Calculated properties

Compound	Symmetry	Theory	Computed minimum direct energy gap [eV]	Computed band gap in the presence of spin-orbit coupling [eV]
K2AuBi	Cmcm	HSE06	1.58	1.32